{"compound": "Fe3 Ge1 Zr2", "space_group": "P63/mmc, #194", "system": "(11-20) facet, slab: large", "method": "r²SCAN", "DFT-r2SCAN adsorption energy of atomic oxygen [eV]": -3.027}